Calculated properties

CaZn2(PO4)2 (P-1) was studied in r2SCAN meta-GGA, where its ΔHf equals -2.49 eV atom⁻¹. Within r2SCAN meta-GGA, Cu2ZnSiTe2Se2 (Fmm2) is found to have a ΔHf of -0.33 eV atom⁻¹. shandite-type Ni3Sn2S2 (R-3m) was studied in r2SCAN meta-GGA, where its ΔHf equals -0.39 eV atom⁻¹. dysprosium arsenate (DyAsO4) (I4_1/amd) was studied in r2SCAN meta-GGA, where its ΔHf equals -2.65 eV atom⁻¹. ZrRh (Cmcm) was studied in r2SCAN meta-GGA, where its ΔHf equals -0.87 eV atom⁻¹. Sc2O2(SeO3) (P2_1/c) was studied in r2SCAN meta-GGA, where its ΔHf equals -2.75 eV atom⁻¹. Cd4Al6O12S (I-43m) was studied in r2SCAN meta-GGA, where its ΔHf equals -2.56 eV atom⁻¹. Within r2SCAN meta-GGA, Li2B3O4F3 (P2_12_12_1) is found to have a ΔHf of -2.83 eV atom⁻¹. Bi4SeS2 (R-3m) was studied in r2SCAN+rVV10, where its ΔHf equals -0.28 eV atom⁻¹. Within r2SCAN meta-GGA, calcium peroxide (CaO2) (C2/c) is found to have a ΔHf of -2.16 eV atom⁻¹. As measured, CaO2 (I4/mmm) has a formation enthalpy of -661 kJ/mol (298 K). Cu2BeSiTe4 (I-42m) was studied in r2SCAN+rVV10, where its ΔHf equals -0.17 eV atom⁻¹. Within r2SCAN meta-GGA, Hf5Al2C3 (R-3m) is found to have a ΔHf of -0.85 eV atom⁻¹. Pd3V2S8 (P-3m1) was studied in r2SCAN+rVV10, where its ΔHf equals -0.66 eV atom⁻¹. FeGaRuO6 (P-31c) was studied in r2SCAN+U, where its ΔHf equals -1.43 eV atom⁻¹. Within r2SCAN meta-GGA, silver aluminum sulfide (AgAlS2) (Pna2_1) is found to have a ΔHf of -0.91 eV atom⁻¹. Within r2SCAN meta-GGA, NiAs-type cobalt arsenide is found to have a ΔHf of -0.17 eV atom⁻¹. Experiment gives CoAs (Pnma) a formation enthalpy of -40.6 kJ/mol (298.15 K).